Computed values

1. hydrogenated amorphous silicon nitride (SiN:H) with 20% H (modelled as Si44N62H26), reaction Si-H + H2S → Si-SH + H2 of one molecule with one Si-H bond, at one 1.47 Å bond picked as typical, with the attacked Si bonded to 1 H and 3 N, and the leaving H to 1 Si: r²SCAN+rVV10 (remark: barely checked against measurements; the glass is a bond-switching model; other bonds change too; probably about 0.2 eV too low, to judge by coupled cluster on molecules; leaves out any barrier to the bond's final parting) transition-state energy (relative to the free gas and the empty glass) 1.98 eV, activation barrier (from the molecule's lowest state beside the bond) 1.65 eV
2. ZnInGaO4 (space group R3m), K on In's site, with the pure elements as reservoirs: r²SCAN with HSE06 band edges (remark: not checked against measurements) formation energy with Fermi level in mid gap 4.71 eV, most stable charge with Fermi level in mid gap -2 e
3. a-HfO2 with an OH site density of 6.7 sites/nm², tetrakis(dimethylamido)hafnium adsorbed on a full inhibitor layer of ethanethiol (bound by EtSH + OH* → C2H5S* + H2O; 3.3 per nm²), 10 Pa gas pressure, 1.19 nm² cell: transition-state theory on ωB97M-V//r²SCAN+rVV10 (remark: not checked against measurements; one patch of a glass that a learned potential made; with estimated vibrations) log10 of the equilibrium fractional coverage by the intact molecule, ignoring reactions (250 °C) -13.0
4. gas-phase reaction AlMe2Cl(OMe2) → AlMe2Cl + Me2O: a collision-limit estimate on ωB97M-V//PBE0-D3(BJ) (remark: not checked against measurements) log10 of an upper bound on the high-pressure rate constant in s⁻¹ (200 °C) 7.5, log10 of an upper bound on the high-pressure rate constant in s⁻¹ (300 °C) 9.4, log10 of an upper bound on the high-pressure rate constant in s⁻¹ (400 °C) 10.7
5. diamond cubic Si (space group Fd-3m), Ga on Si's site next to interstitial C, net spin 0 μB at charge +1 and 1 μB at charge 0, in a metastable form at charge +1: HISS (remark: one charge would lose its carrier to a band; such barriers missed their lab check, and real ones can be far lower) classical capture barrier from the configuration-coordinate curves (hole capture at charge 0) 0.07 eV, Marcus capture barrier (hole capture at charge 0) 0.07 eV
6. an O vacancy near the interface of Al2O3 on Si(001), 0.2 Å into the amorphous Al2O3 from interface 1, the upper (001) face of Si against Al2O3, total charge 0, reaction: among the atoms of the O vacancy + H2, a step that breaks Si-Si, Al-O, O-Al, O-Al and H-H and forms Si-H, Si-H, Si-H and Al-H: DFT-r2SCAN (remark: one path at one site in one model; a more direct path may be much lower; not checked against measurements) energy of the transition state relative to the neutral site alone and H2 in the gas 1.97 eV
7. Cu2O(100) with 5.6 bridging OH per nm² (a model of copper's native oxide), carrying the product of O-H* + RuO4 → O-RuO3(OH)*, reaction RuO3(OH)* + H2 → (RuO3(OH)·H2)* (with its H-H bond parted), 10 Pa gas pressure, 1.43 nm² cell: transition-state theory on r²SCAN+rVV10 (remark: not checked against measurements; the precursor's own reaction is doubtful) Arrhenius activation energy of the reaction from the adsorbed state (250 °C) 0.60 eV, log10 of the prefactor of the reaction from the adsorbed state in s⁻¹ (250 °C) 10.8, log10 of the rate constant of the reaction from the adsorbed state in s⁻¹ (250 °C) 5.0, log10 of the reverse rate constant in s⁻¹ (250 °C) -12.6, log10 of the reaction probability per collision (250 °C) -7.9
8. SF4 on an otherwise clean W(110) surface, molecular adsorption, coverage 0.88 nm⁻²: r²SCAN+rVV10 (remark: this method missed its lab check; at best metastable, as a reacted form is lower in r2SCAN+rVV10) adsorption energy (negative if bound) -0.41 eV
9. aniline adsorbed on amorphous Al2O3 with 7.2 OH per nm², coverage 0.90 per nm², intact: RPA+rSE@PBEsol//r²SCAN+rVV10 (remark: not checked against measurements; one small patch, and a learned potential made the glass; the surface is metastable, as it has a lower form) adsorption energy (negative if bound) -1.42 eV
10. Ba–Hf pair (neutral atoms, isolated), lowest state found, head-on (180° c.m. scattering), c.m. energies: scalar-relativistic r²SCAN (remark: not checked against measurements; lacks spin-orbit coupling, which matters here) distance of closest approach (at 1 eV) 2.217 Å, distance of closest approach (at 3 eV) 2.076 Å, distance of closest approach (at 10 eV) 1.835 Å, distance of closest approach (at 30 eV) 1.572 Å, distance of closest approach (at 100 eV) 1.271 Å, distance of closest approach (at 300 eV) 1.005 Å
11. two H at a single O vacancy site in Ga2O3 in the amorphous phase, site-averaged: HSE06 (relaxed in HSE06) + transition-state theory with r²SCAN prefactors (remark: a learned potential made the glass; not checked against measurements) log10 of the lowest-barrier hop's rate per second (charge 0, from two H on metals to one H on metal and a hydroxyl, at 100 °C) -4.2, log10 of the lowest-barrier hop's rate per second (charge 0, from two H on metals to one H on metal and a hydroxyl, at 250 °C) 0.8, log10 of the lowest-barrier hop's rate per second (charge 0, from two H on metals to one H on metal and a hydroxyl, at 400 °C) 3.6
12. clean TiN(100), reaction MoCl5 → MoCl4* + Cl* at a full inhibitor layer of 1-hexyne (bound by BuCCH → C6H9* + ½ H2; 5.6 per nm²), A = 1.78 nm² per cell: rev-vdW-DF2//r²SCAN+rVV10 (remark: not checked against measurements; the inhibitors move aside, over an unknown barrier; the top may be a constrained point on the way into the layer) transition-state energy (relative to the separated reactants) 0.23 eV, shift of the transition-state energy by the inhibitor (inhibited less uninhibited surface, each at its best site) 5.06 eV